Q: What does r2SCAN+rVV10 give for a surface Al atom (bonded to 5 O, and to O of the adsorbate; 0.9 Å below the adsorbate-free surface's top heavy atom) beside intact adsorbed acetylacetone (enol) on clean a-Al2O3 slab (adsorption density 0.90 nm⁻²) (remark: one small patch, and a learned potential made the glass; at best metastable, as a reacted form is lower)?
A: The shortest bond length Al-O is 1.80 Å, the longest bond length Al-O is 2.00 Å and the bond length Al-O (to the adsorbate) is 2.01 Å.